Crystal & System & Functional & Remark & log10 of the uptake rate ratio, TiN(100) versus SiO$_2$, 150 °C & log10 of the uptake rate ratio, TiN(100) versus SiO$_2$, 250 °C & log10 of the uptake rate ratio, TiN(100) versus SiO$_2$, 350 °C \\
\hline
bare TiN(100) surface versus an amorphous SiO$_2$ surface with 4.1 OH per nm² & initial uptake of tetrakis(ethylmethylamido)hafnium with no inhibitor, precursor at 10 Pa & transition-state theory on optB88-vdW//r2SCAN+rVV10 (no better than guessing on published processes) & r2SCAN+rVV10 missed its lab check on sticking probabilities; first steps on ideal surfaces, not a film's selectivity; one patch of a glass that a learned potential made; the slab has a lower form; this approach missed its lab check on selectivity; uptake on SiO2 may be too high; uptake on TiN(100) may be too high & 0.0 & 0.0 & -0.1 \\